1. V_O defect in amorphous In-Zn oxide, In/Zn = 1/2, model 6 (156 atoms/cell): DD-PBE0 (remark: a learned potential made the glass; not checked against measurements; the highest saddle's energy is only estimated) long-range migration enthalpy E_m from the ground-state site, q = +2 1.39 eV
2. an O vacancy in amorphous Ga-Zn oxide (Ga:Zn = 5:1), 174-atom sample no. 7: HSE06 (relaxed in HSE06) (remark: a learned potential made the glass; not checked against measurements) long-range migration enthalpy E_m from the ground-state site, q = +2 1.34 eV
3. hydrogen interstitial defect in a-In-Zn-O, In/Zn = 1/1, model 6 (162 atoms/cell): HSE06 (remark: a learned potential made the glass; the activation energy is too high, to judge by measurements; the highest saddle's energy is only estimated) long-range migration enthalpy E_m from the ground-state site, q = +1 1.16 eV
4. interstitial H in amorphous In-Ga-Zn oxide (In:Ga:Zn = 2:1:1), 171-atom sample no. 3: HSE06 (relaxed in HSE06) (remark: a learned potential made the glass; the activation energy is too high, to judge by measurements) long-range migration enthalpy E_m from the ground-state site, q = +1 1.54 eV
5. hydrogen interstitial defect in a-In-Ga-O, In/Ga = 3/1, model 8 (180 atoms/cell): DD-PBE0 (remark: a learned potential made the glass; the activation energy is too high, to judge by measurements) long-range migration enthalpy E_m from the ground-state site, q = +1 1.48 eV
6. interstitial hydrogen in amorphous indium gallium zinc oxide (In:Ga:Zn = 2:3:1), average of all samples: HISS (remark: a learned potential made the glass; the activation energy is too high, to judge by measurements) long-range migration enthalpy E_m from the ground-state site, q = +1 1.52 eV
7. oxygen vacancy in 1:3:2 amorphous In-Ga-Zn oxide (In:Ga:Zn cation ratio), average of all samples: HISS (remark: a learned potential made the glass; not checked against measurements) long-range migration enthalpy E_m from the ground-state site, q = +2 1.77 eV
8. hydrogen interstitial defect in a-Ga-Zn-O, Ga/Zn = 1/1, model 5 (162 atoms/cell): HSE06 (remark: a learned potential made the glass; the activation energy is too high, to judge by measurements) long-range migration enthalpy E_m from the ground-state site, q = +1 1.20 eV
9. interstitial hydrogen in amorphous indium gallium zinc oxide (In:Ga:Zn = 1:2:1), model 4 (171 atoms/cell): DD-PBE0 (remark: a learned potential made the glass; the activation energy is too high, to judge by measurements) long-range migration enthalpy E_m from the ground-state site, q = +1 1.47 eV
10. oxygen vacancy in 1:3:6 amorphous In-Ga-Zn oxide (In:Ga:Zn cation ratio), model 8 (154 atoms/cell): r2SCAN (remark: a learned potential made the glass; not checked against measurements) long-range migration enthalpy E_m from the ground-state site, q = +2 1.05 eV
11. V_O defect in amorphous Ga-Zn oxide, Ga/Zn = 2/1, model 7 (168 atoms/cell): HSE06 (relaxed in HSE06) (remark: a learned potential made the glass; not checked against measurements; corrected for the glass's own relaxation) long-range migration enthalpy E_m from the ground-state site, q = +2 1.80 eV
12. interstitial H in amorphous In-Ga oxide (In:Ga = 1:1), 180-atom sample no. 1: HSE06 (relaxed in HSE06) (remark: a learned potential made the glass; the activation energy is too high, to judge by measurements; the highest saddle's energy is only estimated) long-range migration enthalpy E_m from the ground-state site, q = +1 1.46 eV